Compound	Space group	System	expt.	Method	Remark	Result
o-hafnium dioxide	Pca2$_1$, No. 29	interstitial Pd atom (Pd$_{\mathrm{i}}$)	-	DD-RSH-CAM	a lower state may be missing; less sure for a partly filled d or f shell; a charge may not be stable; this method missed its lab check	charge-state transition level (2-/3-) referenced to the VBM 6.30 eV; charge-state transition level (2-/3-) under the CBM 0.81 eV; charge-state transition level (3-/4-) referenced to the VBM 6.31 eV; charge-state transition level (3-/4-) under the CBM 0.79 eV
InGaZnO$_4$ (IGZO)	P2/m, No. 10	substitutional vanadium impurity at the Ga site, ordered cations, spin moment of 0 μB in the +2 charge state and 1 μB in the +1 charge state	-	HISS	this method missed its lab check	charge-state transition level (2+/+) referenced to the VBM 1.56 eV; charge-state transition level (2+/+) under the CBM 2.48 eV
diamond cubic Si	Fd-3m	interstitial Os, net spin 1 μB at charge +1 and 2 μB at charge 0	Si (Fd-3m): defect level above the valence band = 0.3 eV (for Os, donor, interstitial (uncertain))	HSE	-	charge-state transition level (+/0) referenced to the VBM 0.35 eV; charge-state transition level (+/0) under the CBM 0.79 eV
c-boron nitride	-	substitutional Cl impurity at the N site (ClN)	-	G0W0@r2SCAN + r2SCAN relaxation energies	a charge may not be stable; the host's gap may be too narrow; not converged with the cell's size; not checked against measurements	charge-state transition level (0/-) referenced to the VBM 6.17 eV; charge-state transition level (-/2-) referenced to the VBM 6.06 eV
interstitial B inside the layer in free-standing monolayer 2H-MoS2	-	-	-	r2SCAN+rVV10	the same atoms are lower as another defect; such values missed their lab check	charge-state transition level (+/0) referenced to the VBM 0.95 eV; charge-state transition level (+/0) under the CBM 0.82 eV; charge-state transition energy E(+1/0) on the absolute vacuum scale -5.21 eV; charge-state transition level (0/-) referenced to the VBM 1.62 eV; charge-state transition level (0/-) under the CBM 0.15 eV; charge-state transition energy E(0/-1) on the absolute vacuum scale -4.54 eV
α-silicon nitride	P31c, No. 159	substitutional Na impurity at the Si site (NaSi), 6c Wyckoff site, 4 N neighbors, mean distance 1.74 Å	-	G0W0@r2SCAN + r2SCAN relaxation energies	an unsure finite-size correction; the host's gap may be too narrow; not converged with the cell's size; not checked against measurements	charge-state transition level (2-/3-) referenced to the VBM 3.44 eV
CO at an selenium site in freestanding monolayer 2H-WSe$_2$	-	-	-	dielectric-dependent range-separated hybrid r2SCAN	such values missed their lab check	charge-state transition level (+/0) referenced to the VBM 0.12 eV; charge-state transition level (+/0) under the CBM 2.45 eV; charge-state transition energy E(+1/0) on the absolute vacuum scale -5.64 eV; charge-state transition level (0/-) referenced to the VBM 1.42 eV; charge-state transition level (0/-) under the CBM 1.15 eV; charge-state transition energy E(0/-1) on the absolute vacuum scale -4.34 eV
zinc-blende silicon carbide	-	substitutional B impurity at the Si site (BSi), lowest formation energy configuration for each q	SiC (3C, F-43m): defect level above the valence band = 0.7 eV (for B, acceptor)	r²SCAN	not checked against measurements	charge-state transition level (0/-) referenced to the VBM 0.13 eV; shift per unit pressure of the (0/-1) defect level measured from the valence band edge, E$_T$ − E$_V$ -11 meV/GPa; pressure coefficient of E$_C$ − ε(0/-1) 8 meV/GPa
W vacancy next to an sulfur vacancy in free-standing monolayer 2H-WS$_2$	-	-	-	rev-vdW-DF2	such values missed their lab check	charge-state transition level (+/0) referenced to the VBM -0.25 eV; charge-state transition level (+/0) under the CBM 2.12 eV; charge-state transition energy E(+1/0) on the absolute vacuum scale -6.18 eV; charge-state transition level (0/-) referenced to the VBM 1.18 eV; charge-state transition level (0/-) under the CBM 0.68 eV; charge-state transition energy E(0/-1) on the absolute vacuum scale -4.75 eV
interstitial O in amorphous In-Ga-Zn oxide (In:Ga:Zn = 10:1:1)	-	at a site where it rests at charge 0 as a peroxide ion, with O bonded to In at 2.29 Å, In at 2.37 Å, and O bonded to Zn at 2.07 Å, In at 2.18 Å, In at 2.30 Å	-	r²SCAN	a learned potential made the glass; not checked against measurements, and a related check on crystals missed; one site in one model	charge-state transition level (0/2-) referenced to the VBM 0.50 eV
HfZrO4	P21	S on O's site, an ordered alloy, on the 2a site with 2 Zr + 1 Hf + 1 O neighbours at a mean 2.21 Å	-	DD-RSH-CAM	a charge may not be stable	charge-state transition level (4+/2+) referenced to the VBM 2.06 eV; charge-state transition level (4+/2+) under the CBM 4.68 eV; charge-state transition level (2+/0) referenced to the VBM 2.64 eV; charge-state transition level (2+/0) under the CBM 4.10 eV; charge-state transition level (0/-) referenced to the VBM 6.04 eV; charge-state transition level (0/-) under the CBM 0.70 eV
wurtzite gallium(III) nitride	P6$_3$mc, No. 186	interstitial O atom (O$_{\mathrm{i}}$), lowest formation energy configuration for each q	-	r²SCAN	not checked against measurements	charge-state transition level (0/2-) referenced to the VBM 2.15 eV; shift per unit pressure of the (0/-2) defect level measured from the valence band edge, E$_T$ − E$_V$ 0 meV/GPa; pressure coefficient of E$_C$ − ε(0/-2) 36 meV/GPa
monoclinic zirconium oxide	-	substitutional Si impurity at the O site (SiO), Wyckoff position 4e, coordinated by 3 Zr and 1 O at an average distance of 2.21 Å	-	G0W0@r2SCAN + r2SCAN relaxation energies	an unsure finite-size correction; the host's gap may be too narrow; not converged with the cell's size; not checked against measurements	charge-state transition level (6+/4+) referenced to the VBM 2.85 eV; charge-state transition level (4+/2+) referenced to the VBM 3.43 eV
hafnon (hafnium orthosilicate)	-	interstitial Ru atom (Ru$_{\mathrm{i}}$)	-	G0W0@r2SCAN + r2SCAN relaxation energies	a lower state may be missing; less sure for a partly filled d or f shell; a charge may not be stable; the host's gap may be too narrow; not converged with the cell's size; not checked against measurements	charge-state transition level (2+/+) referenced to the VBM 4.26 eV; charge-state transition level (+/0) referenced to the VBM 4.56 eV
rock-salt magnesia	-	substitutional Pd impurity at the Mg site (PdMg), lowest formation energy configuration for each q	-	DD-r2SCAN	not checked against measurements	charge-state transition level (0/-) referenced to the VBM 5.59 eV; shift per unit pressure of the (0/-1) defect level measured from the valence band edge, E$_T$ − E$_V$ 31 meV/GPa; pressure coefficient of E$_C$ − ε(0/-1) 34 meV/GPa